Q: What does r2SCAN give for the Pb_Ti defect (site 2 of 3) in HfTi3C3N (R3m) (8.33% Pb)?
A: The lattice constant a is 3.143 Å, the lattice constant c is 30.61 Å, the mean distance from the doped site to its 6 nearest neighbours is 2.326 Å and the change in volume per atom is 3.027 %.

Q: What does r2SCAN give for Ga2AlSb3 (gallium aluminum antimonide) (Pmm2)?
A: The lattice constant a is 4.351 Å, the lattice constant b is 13.05 Å and the lattice constant c is 6.136 Å.

Q: What does r2SCAN give for Mo substituting for Si in TiSi2 (P3212) (1 in 18)?
A: The lattice constant a is 4.719 Å, the lattice constant c is 6.598 Å, the mean distance from the doped site to its 10 nearest neighbours is 2.695 Å and the change in volume per atom is 1.069 %.

Task: estimate the r²SCAN+D3(BJ) result for HfSeTe (P2/m).
Answer: lattice constant a 6.661 Å, lattice constant b 3.846 Å, lattice constant c 6.589 Å, density 7.585 g/cm³, mean distance to the nearest neighbour 2.736 Å and mean distance from Se to its 3 nearest neighbours 2.672 Å

Q: What does r2SCAN give for the Sb_Ca defect in CaCu2O3 (calcium copper oxide) (Pmmn) (1 in 8)?
A: The lattice constant a is 4.149 Å, the lattice constant b is 9.980 Å, the lattice constant c is 3.601 Å, the mean distance from the doped site to its 6 nearest neighbours is 2.406 Å and the change in volume per atom is 2.201 %.

Q: What does r2SCAN give for the B_C defect (next to 3 Ta and 3 V) in HfTaVC2 (hafnium tantalum vanadium carbide) (R3m) (1 in 14)?
A: The lattice constant a is 3.133 Å, the lattice constant c is 22.11 Å, the mean distance from the doped site to its 6 nearest neighbours is 2.185 Å and the change in volume per atom is 0.369 %.

Q: What does r2SCAN give for VB (vanadium monoboride) (Pnma)?
A: The lattice constant a is 5.648 Å, the lattice constant b is 2.966 Å and the lattice constant c is 4.295 Å.

Task: estimate the r2SCAN result for In substituting for Ir (8-fold site) in Ti2FeIr2PdAl2 (P-4m2) (1 in 8).
Answer: lattice constant a 4.281 Å, lattice constant c 6.244 Å, mean distance from the doped site to its 8 nearest neighbours 2.717 Å and change in volume per atom 2.258 %

Q: What does HSE06 give for the Y_Ca defect in β-CaB2H8 (P4_2/m) (1 in 4) (remark: doubtful: two programs disagree under PBEsol)?
A: The lattice constant a is 6.914 Å and the change in volume per atom is 0.166 %.

Task: estimate the r2SCAN result for Cu3AsSe4 (Pmm2).
Answer: lattice constant a 4.056 Å, lattice constant b 7.879 Å, lattice constant c 5.418 Å, density 5.576 g/cm³, mean distance to the nearest neighbour 2.386 Å and mean distance from As to its 4 nearest neighbours 2.498 Å
In the lab, Cu3AsSe4 (sphalerite) shows a density of 5.61 g/cm³ (experimental).

Q: What does r2SCAN give for CaFe2BiO6 (calcium iron bismuth oxide) (R3)?
A: The lattice constant a is 5.460 Å and the lattice constant c is 13.36 Å.

Task: estimate the r2SCAN result for the Ga_Cd defect in cinnabar-type cadmium telluride (P3_121) (1 in 12).
Answer: lattice constant a 4.537 Å, lattice constant c 10.52 Å, mean distance from the doped site to its 4 nearest neighbours 2.826 Å and change in volume per atom -0.202 %

Task: estimate the r2SCAN result for Sc substituting for Mo in WC-type MoN (P-6m2) (12.5% Sc).
Answer: lattice constant a 2.881 Å, lattice constant c 2.825 Å, mean distance from the doped site to its 6 nearest neighbours 2.223 Å and change in volume per atom 0.816 %

Task: estimate the r2SCAN result for the As_Al defect in PdAl intermetallic (P2_13) (1 in 16).
Answer: lattice constant a 4.874 Å, mean distance from the doped site to its 7 nearest neighbours 2.620 Å and change in volume per atom 0.605 %

Task: estimate the PBEsol result for the N_O defect (site 4 of 8) in HfNb2TiO8 (hafnium niobium titanium oxide) (Pm) (1 in 16).
Answer: lattice constant a 6.495 Å, lattice constant b 4.003 Å, lattice constant c 8.452 Å, mean distance from the doped site to its 3 nearest neighbours 1.937 Å and change in volume per atom 0.780 %

Task: estimate the r2SCAN result for A15 trichromium silicide.
Answer: lattice constant a 4.480 Å, density 6.799 g/cm³, mean distance to the nearest neighbour 2.306 Å and mean distance from Si to its 12 nearest neighbours 2.504 Å
Measurements on it find a = 4.558 Å (cubic) and a density of 6.5 g/cm³ (A15).

Q: What does r2SCAN give for Ag3TeSe4 (Pmn2_1)?
A: The lattice constant a is 8.788 Å, the lattice constant b is 7.290 Å, the lattice constant c is 6.987 Å, the density is 5.692 g/cm³, the mean distance to the nearest neighbour is 2.605 Å and the shortest distance between two atoms is 2.591 Å.

Q: What does r2SCAN give for the Si_In defect in PtIn2 intermetallic (Fm-3m) (1 in 16)?
A: The lattice constant a is 6.368 Å, the mean distance from the doped site to its 4 nearest neighbours is 2.543 Å and the change in volume per atom is -1.664 %.

Task: estimate the HSE06+D3 result for the Te_Se defect in cinnabar-type mercury selenide (P3_221) (1 in 12).
Answer: lattice constant a 4.418 Å, lattice constant c 9.844 Å, mean distance from the doped site to its 2 nearest neighbours 2.664 Å and change in volume per atom 1.580 %

Q: What does r2SCAN give for the Au_Hg defect (site 1 of 2) in MgCd3Hg2S6 (magnesium cadmium mercury sulfide) (Cm) (1 in 6)?
A: The lattice constant a is 13.73 Å, the lattice constant b is 4.162 Å, the lattice constant c is 11.48 Å, the mean distance from the doped site to its 4 nearest neighbours is 2.523 Å and the change in volume per atom is -0.971 %.

Q: What does PBEsol give for Sn8Si7C (Cm)?
A: The lattice constant a is 7.192 Å, the lattice constant b is 4.152 Å and the lattice constant c is 27.47 Å.

Q: What does HSE06 give for Al substituting for In in wurtzite InAs (P63mc) (5.56% Al)?
A: The lattice constant a is 4.294 Å, the lattice constant c is 7.046 Å, the mean distance from the doped site to its 4 nearest neighbours is 2.494 Å and the change in volume per atom is -1.280 %.

Task: estimate the r2SCAN result for Ru2Ni3Cu2 intermetallic (R-3m).
Answer: lattice constant a 2.593 Å, lattice constant c 43.12 Å, density 10.03 g/cm³, mean distance to the nearest neighbour 2.495 Å and shortest distance between two atoms 2.439 Å

Task: estimate the PBEsol result for CaScSb (I4/mmm).
Answer: lattice constant a 4.458 Å and lattice constant c 16.04 Å